Computed values

[revPBE] silicon carbide (space group P3m1): calculated band gap = 0.00 eV; vs lab value: SiC (3C): band gap = 2.3 eV (indirect; same value listed for 0 K and room temperature)